Simulation summary

Calculations on the P_N–v_N pair in wurtzite gallium mononitride (No. 186) (in its lowest form at each charge) with r2SCAN (remark: not checked against measurements) yield a lowest principal value of the elastic dipole (positive if it expands the crystal) (charge 0) of 9.7 eV, a middle principal value of the elastic dipole (positive if it expands the crystal) (charge 0) of 11.0 eV and a highest principal value of the elastic dipole (positive if it expands the crystal) (charge 0) of 22.8 eV. With DD-r2SCAN, we obtain for the F_O–N_O pair in hafnium(IV) oxide (No. 29) (in its lowest form at each charge) (remark: not checked against measurements) a lowest principal value of the elastic dipole (positive if it expands the crystal) (charge -2, Fermi level at the valence band top) of 2.1 eV, a middle principal value of the elastic dipole (positive if it expands the crystal) (charge -2, Fermi level at the valence band top) of 10.5 eV and a highest principal value of the elastic dipole (positive if it expands the crystal) (charge -2, Fermi level at the valence band top) of 22.4 eV. With DD-r2SCAN, we obtain for the B_Si–In_Si pair in diamond cubic elemental silicon (No. 227) (in its lowest form at each charge) a lowest principal value of the elastic dipole (positive if it expands the crystal) (charge -1, Fermi level at the valence band top) of -5.9 eV, a middle principal value of the elastic dipole (positive if it expands the crystal) (charge -1, Fermi level at the valence band top) of -1.4 eV and a highest principal value of the elastic dipole (positive if it expands the crystal) (charge -1, Fermi level at the valence band top) of -1.4 eV. With HSE06, we obtain for La on Zr's site in HfZrO4 (Pc) (an ordered alloy, in its lowest form at each charge) (remark: not checked against measurements) a lowest principal value of the elastic dipole (positive if it expands the crystal) (charge -1, Fermi level at the valence band top) of 14.2 eV, a middle principal value of the elastic dipole (positive if it expands the crystal) (charge -1, Fermi level at the valence band top) of 18.4 eV and a highest principal value of the elastic dipole (positive if it expands the crystal) (charge -1, Fermi level at the valence band top) of 24.6 eV. Calculations on the O_C–v_C pair in 4H-carborundum (in its lowest form at each charge) with DD-r2SCAN (remark: not checked against measurements) yield a lowest principal value of the elastic dipole (positive if it expands the crystal) (charge 0) of -25.8 eV, a middle principal value of the elastic dipole (positive if it expands the crystal) (charge 0) of 3.4 eV and a highest principal value of the elastic dipole (positive if it expands the crystal) (charge 0) of 15.6 eV. Calculations on the Li_Zn–Sn_Ga pair in indium gallium zinc oxide (No. 10) (with its cations ordered, in its lowest form at each charge) with DD-r2SCAN (remark: the pair may not be bound; the supercell may bias an open shell's anisotropy; not checked against measurements) yield a lowest principal value of the elastic dipole (positive if it expands the crystal) (charge +2, Fermi level at the valence band top) of 7.9 eV, a middle principal value of the elastic dipole (positive if it expands the crystal) (charge +2, Fermi level at the valence band top) of 11.3 eV and a highest principal value of the elastic dipole (positive if it expands the crystal) (charge +2, Fermi level at the valence band top) of 21.2 eV. With r2SCAN, we obtain for an As_O center in alpha-quartz silicon(IV) oxide (No. 154) (in its lowest form at each charge) (remark: the supercell may bias an open shell's anisotropy; not checked against measurements) a lowest principal value of the elastic dipole (positive if it expands the crystal) (charge 0) of 3.4 eV, a middle principal value of the elastic dipole (positive if it expands the crystal) (charge 0) of 5.2 eV and a highest principal value of the elastic dipole (positive if it expands the crystal) (charge 0) of 13.7 eV.